First-principles data

[ωB97X-D3(BJ)] the gas-phase ligand exchange SiCl2(CH3)2 + Al(CH3)3 → SiCl(CH3)3 + Al(CH3)2Cl: Si-C bond length in the first product (bond formed by the reaction) = 1.86 angstrom, Mayer bond order of the new Si-C bond in the first product = 1.15, Si Hirshfeld charge (first product) = 0.39 e, new Al–Cl bond length in the second product = 2.11 angstrom, second-product Mayer bond order for the newly created Al–Cl bond = 1.14, Al Hirshfeld charge (product 2) = 0.58 e
[B3LYP-D4/C-PCM] intermediate in the aqueous cleavage of the Si-C bond of Si(OSiH3)2(OH)-CH3 (a cluster model of a low-k organosilicate) by HF with H3O⁺, 3 further explicit waters, etchant at 1 mol/L, its parts already together, associative path; at this point: adduct: Si–C(leaving group) distance = 1.856 angstrom, interatomic distance between Si and F in the new bond = 1.714 angstrom, ∠(new bond, bond to LG) = 97 degrees
[ωB97X-D3(BJ)] transition state of the gas-phase ligand exchange Ga(CH3)3 + Si(CH3)3(N(CH3)2) → Ga(N(CH3)2)(CH3)2 + Si(CH3)4, along the singlet reaction coordinate: forming Si–C bond length = 2.22 angstrom, Mayer bond order (MBO) of the Si–C bond being formed = 0.61
[B3LYP-D4/C-PCM] the first transition state in the aqueous cleavage of the Si-C bond of Si(OH)F2-CH3 (a cluster model of a low-k organosilicate) by water (helped by NH3), 3 further explicit waters, etchant at 1 mol/L, associative path; at this point: Si-O forms and H transfer: Si–C(leaving group) distance = 1.859 angstrom, absolute value of the imaginary frequency = 192 1/cm, forming Si–O bond distance = 2.073 angstrom, forming bond–leaving group bond angle = 87 degrees